According to r2SCAN with semicore states, an O atom (bonded to 1 In and 3 Zn at 1.94 to 2.14 Å) in amorphous InGaZnO4 of low density (5.24 g/cm³) (defect-free, quenched sample 6) (remark: such values missed their lab check; a learned potential made the glass) has a quadrupole coupling C_Q of ¹⁷O of 2.71 MHz.